Calculated properties

At the r2SCAN+rVV10 level, the etch step (*Si)GeBr3 + H2O(g) → *SiH + GeBr3(OH)(g) (H2O breaking the last Ge-Si back bond) on Si(111) with a monolayer of H (one on each outermost Si atom) (in-plane cell area of 1.15 nm²) (remark: its k-points omit Γ, so the gap may be too wide) shows a lowest unoccupied energy level of the slab relative to vacuum after the reaction step and removal of any gaseous product of -3.62 eV. At the HSE06-D3(BJ)//r2SCAN+rVV10 level, the etch step (*O)SiF3 + PF5(g) → *OPF4 + SiF4(g) (PF5 breaking the last Si-O back bond; once the site has reacted with 2 HF) on amorphous SiO2 surface with a coverage of 4.1 OH/nm² (reaction site: Si, initial bonds to F: 1.56, 1.57 and 1.57 Å, to O: 1.60 Å, bond broken: 1.60 Å, cell area: 1.45 nm²) (remark: one patch of a glass that a learned potential made; one site of one small amorphous model; the surface is metastable, as it has a lower form) shows a lowest unoccupied energy level of the slab relative to vacuum after the reaction step and removal of any gaseous product of -1.45 eV. According to r2SCAN+rVV10, the etch step (*Ge)GeHCl2 + HF(g) → *GeH + GeHCl2F(g) (HF breaking the last Ge-Ge back bond) on Ge(111), with one H on each top Ge atom (1.25 nm² cell) (remark: its k-points omit Γ, so the gap may be too wide) has a lowest unoccupied energy level of the slab relative to vacuum after the reaction step and removal of any gaseous product of -3.20 eV. According to HSE06-D3(BJ)//r2SCAN+rVV10, the etch step (*Si)2SiF2 + HF(g) + H2O(g) → (*Si)SiF3 + *SiH + H2O(g) (HF breaking the Si-Si back bond, with H2O as the proton's relay; once the site has reacted with 1 HF) on (100) surface of Si0.5Ge0.5 in the 2×1 reconstruction with one H at each end of every dimer (initial coordination shell of Si: two F at 1.60 and 1.61 Å, two Si at 2.34 and 2.35 Å, rupture of the 2.35 Å bond, supercell area 1.22 nm²) (remark: its k-points omit Γ, so the gap may be too wide; one random arrangement of the alloy) has a lowest unoccupied energy level of the slab relative to vacuum after the reaction step and removal of any gaseous product of -3.37 eV.